According to GW (G0W0@PBE), Ba2AlTaO6 (P4/mmm) (+2% biaxial strain in the (001) plane) has a calculated minimum direct band gap of 2.688 eV.
Measurements on unstrained SnSe (Pnma) find a smallest direct gap of 1.3 eV (bulk). At the DFT-LDA level, beta-SnSe (Cmcm, no. 63) (-0.8% uniaxial strain parallel to [001]) (remark: doubtful: the k-points may have missed a band edge, or a crossing of bands) shows a calculated minimum direct band gap of 0.744 eV.
At the PBE0@PBE level, GeSi2O6 (C222, no. 21) shows a calculated minimum direct band gap of 7.374 eV.
At the HSE06@PBE level, CdZnTe2 (R3m) shows a calculated minimum direct band gap of 1.589 eV.
According to HSE06@PBE, CdZnCl4 (C2/m, no. 12) has a calculated minimum direct band gap of 5.175 eV.
Experiment gives unstrained AlAs (cubic, F-43m) a smallest direct gap of 2.95 eV. At the r²SCAN+D3(BJ) level, wurtzite AlAs (P6_3mc, no. 186) (lattice fixed to that of GaAs) shows a calculated minimum direct band gap of 2.363 eV.
According to r²SCAN, WSn2 (P6422) (remark: doubtful: the gap is so narrow that the bands may be crossed or inverted) has a calculated minimum direct band gap of 0.506 eV.
According to DFT-LDA, CSi3O8 (P3m1, no. 156) has a calculated minimum direct band gap of 5.112 eV.
According to GGA-PBE, GeZrTi2O8 (I-4m2) (on the lattice of HfZrTi2O8) has a calculated minimum direct band gap of 1.033 eV.
At the GGA-PBEsol level, Bi2MoO6 (Cmce, no. 64) shows a calculated minimum direct band gap of 0.370 eV.
At the HSE06@PBE level, a nanosheet of GaS shows a calculated minimum direct band gap of 3.865 eV.
According to GGA-PBEsol, LuNbO4 (P2/c) has a calculated minimum direct band gap of 3.509 eV.